Simulation summary

Calculations on hexagonal HfPtGe (space group P63mc, hexagonal) with PET-MAD-S 1.6 (machine-learned potential) yield a B_0 of 153 GPa. With rVV10, we obtain for monoclinic C6H5FN2S2 (space group P21/c, monoclinic) a B_0 of 14 GPa. With r2SCAN meta-GGA, we obtain for Y2Zn2Tl (space group P4/mbm) a B_0 of 68 GPa. With DFT (PBEsol), we obtain for tetragonal MnPt6Ni (space group P4/mmm, tetragonal) a B_0 of 257 GPa. Calculations on trigonal In3Al3P4As2 (space group P3m1, trigonal) with PET-OMat-S (machine-learned potential) yield a B_0 of 64 GPa. With GFN1-xTB (tight binding), we obtain for In4P3Bi (space group I-42m) a B_0 of 58 GPa. Calculations on cubic Mo4CoRh (space group F-43m, cubic) with r2SCAN meta-GGA yield a B_0 of 216 GPa. Calculations on Fe4PtNi3 (space group C2/m) with EAM (force field) yield a B_0 of 154 GPa.